Simulation summary

According to r²SCANh, HgZn<sub>2</sub>SeTe<sub>2</sub> in P3m1 ((10-10) in-plane biaxial strain of +3%) has a theoretical band-gap energy of 0.7 eV. At the DFT-LDA level, RbAu<sub>3</sub>PI in P3m1 (remark: doubtful: it relaxed to a cell whose proportions differ from the given one's by over 8%) shows a volume of 28 A^3/atom. At the DFT (PBEsol) level, Mn2SSe in P3m1 (-0.8% biaxial strain in the (10-10) plane) (remark: not the ground state) shows a D(E) averaged from about 0.2 eV below to about 0.2 eV above E<sub>F</sub> of 0.451 states/eV per atom, a mean carrier speed at the Fermi energy of 1.809 10⁵ m/s, a DOS spin polarization near E<sub>F</sub> of -40.34 %, a largest local spin magnetic moment μ<sub>spin</sub> of 4.203 Bohr magnetons, an E(ε) − E(0) of 0.762 meV per atom and an average in-plane stress (tensile positive) of -0.482 GPa. At the PET-OMat-S+D3(BJ) (machine-learned potential) level, defect chalcopyrite CdGa2Se4 in I-4 (-3% biaxial strain in the (001) plane, other dimensions held) shows an E(ε) − E(0) of 12.19 meV per atom and an average in-plane stress (tensile positive) of -2.728 GPa. According to DFT (PBEsol), In3GaO6 in R3 (-1% biaxial strain in the (0001) plane) has an a of 5.338 angstrom, a c of 14.37 angstrom, a density ρ of 7.164 g/cm3, a mean NN distance of 2.041 angstrom, a shortest O–neighbor distance in the first coordination shell of 1.964 angstrom and a maximum distance from O to its first-shell neighbors of 2.269 angstrom. At the PET-OMAD-S (machine-learned potential) level, TaNb<sub>2</sub>P<sub>3</sub> in C2 shows a lowest optical phonon frequency at Γ (imaginary shown as negative) of 109.6 cm⁻¹. According to DFT (PBEsol), a sheet of TiSeS (remark: doubtful) has an E<sub>vac</sub> − E<sub>F</sub> of 5.6 eV. According to CHGNet 0.3.0+D3(BJ) (machine-learned potential), Ruddlesden-Popper barium orthostannate in I4/mmm ((001) in-plane biaxial strain of -3.6%) (remark: without LO-TO splitting) has an ω<sub>max</sub>(Γ) of 655 cm⁻¹. According to DFT (PBE), Al<sub>4</sub>As<sub>3</sub>PO<sub>16</sub> in I-4 (uniaxially strained by +1.5% along [001]) has an electron effective mass m* of 0.66 m_0. At the DFT (PBE) level, Y<sub>6</sub>Mn<sub>7</sub>Al<sub>16</sub> in I4/mmm shows a largest local spin magnetic moment μ<sub>spin</sub> of 2.980 Bohr magnetons. According to DFT (PBEsol), CoAl<sub>2</sub> in P-3m1 (spin-unpolarized) (remark: doubtful: it includes the strain energy of another functional's geometry) has an E − E(FM start) of 6.66 meV per Co atom. At the r2SCAN meta-GGA level, Hf<sub>4</sub>Zr<sub>2</sub>C<sub>3</sub>N<sub>3</sub> in Cm ((010) in-plane biaxial strain of +2.4%) shows a volume of 13 A^3/atom. According to DFT (PBEsol), face-centered cubic elemental silver has a density ρ of 10.75 g/cm3 and an a of 4.054 angstrom. Experiment gives it a density of 10.5 g/cm³ (bulk) and a = 4.09 Å (fcc, in calcined multiphase oxide composite powder, XRD Rietveld refinement). According to MACE-MPA-0 (machine-learned potential), LiFe<sub>6</sub>Ga<sub>4</sub> in R-3m ((0001) in-plane biaxial strain of -3%) has a volume of 13 A^3/atom. According to DFT (PBEsol), VRuN2 in P-6 has a density ρ of 7.772 g/cm3, a mean NN distance of 1.964 angstrom, an a of 4.967 angstrom, a c of 5.400 angstrom and a mean bond length between the V site and its 6 nearest neighbours of 2.038 angstrom. At the DFT (PBEsol) level, alpha-tungsten semicarbide in P-3m1 shows a formation energy from the elements of 0.0 eV/atom. As measured, it has a formation enthalpy of -26.4 kJ/mol (298 K). According to PET-MAD-S 1.6 (machine-learned potential), Cs<sub>4</sub>SnWCl<sub>12</sub> in P4/mmm has a C<sub>44</sub> of 9.00 GPa. According to Stillinger-Weber (force field), ordered Cd<sub>0.25</sub>Hg<sub>0.75</sub>S in P3m1 has a volume of 25 A^3/atom. According to SevenNet-l3i5 (machine-learned potential), wurtzite aluminium phosphide has a VRH shear modulus G of 40.77 GPa, an E<sub>Hill</sub> of 105.5 GPa, an energy relative to zinc blende of 7.90 meV per atom, a VRH Poisson's ratio of 0.294, a hardness (Vickers, empirical estimate) of 6.157 GPa and a polycrystalline longitudinal sound velocity of 7.782 km/s. In the lab, AlP (zincblende, F-43m) shows a Vickers hardness of 9.4 GPa. At the HSE06@PBE level, cesium tetrabromozincate in Pnma (uniaxially strained by +0.5% along [010]) shows a theoretical minimum direct band gap of 5.083 eV. According to PET-OMat-S (machine-learned potential), Ba3HfTi2O9 in P4/mmm (at 3 GPa) has a volume of 13 A^3/atom. According to HSE06@PBE, alpha-germanium monotelluride ((0001) in-plane biaxial strain of +1.5%) has a theoretical band-gap energy of 0.7 eV. Measurements on unstrained GeTe (R3m) find an optical gap of 0.5 eV. At the DFT (PBE) level, MoNbN2 in P-6m2 (-0.8% uniaxial strain along [0001]) shows a mean transverse strain ε<sub>trans</sub> of 0.188 %. According to DFT (PBE), RuCo<sub>3</sub>N in C2 has a D(E) averaged from about 0.2 eV below to about 0.2 eV above E<sub>F</sub> of 1.262 states/eV per atom, a DOS spin polarization near E<sub>F</sub> of -51.82 % and a largest local spin magnetic moment μ<sub>spin</sub> of 1.448 Bohr magnetons. According to rev-vdW-DF2, GeSnO2 in P4mm has a volume of 16 A^3/atom. According to DFT (PBEsol), an atomically thin sheet of HfSSe (uniaxial strain of +3.2% parallel to the shortest primitive vector, no Poisson relaxation) (remark: doubtful) has an electron effective mass m* of 0.37 m_0. According to r²SCAN+D3(BJ), an atomically thin sheet of boron nitride has an EA of 0.8 eV. According to PW91, Li<sub>3</sub>AuO in Pm-3m has a bulk modulus K of 52 GPa. At the DFT (PBEsol) level, NiCu7 in Fm-3m (+2% biaxial strain in the (001) plane) shows a density ρ of 9.239 g/cm3, a mean NN distance of 2.501 angstrom, a shortest Cu–neighbor distance in the first coordination shell of 2.501 angstrom, a maximum distance from Cu to its first-shell neighbors of 2.561 angstrom and a strain along the (001) plane normal of -2.861 %. At the PW91 level, PrN<sub>2</sub> in Fm-3m (external pressure of 6 GPa) shows a theoretical band-gap energy of 0.0 eV. At the DFT (PBE) level, low quartz (silicon dioxide) shows an a of 5.025 angstrom, a c of 5.519 angstrom, a density ρ of 2.480 g/cm3 and a mean NN distance of 1.636 angstrom. Experiment gives it a = 4.914, c = 5.405 Å (α-quartz) and a density of 2.65 g/cm³ (β-quartz (low-temperature form, trigonal), 293 K). At the DFT (PBEsol) level, Zr<sub>2</sub>RuNb<sub>2</sub>N<sub>5</sub> in R3m shows a volume of 11 A^3/atom.